Simulation summary

Task: estimate the r2SCAN+rVV10 result for monoclinic Tl<sub>2</sub>Ge<sub>2</sub>Te<sub>3</sub> in C2/c, #15.
Answer: formation energy -0.12 eV/atom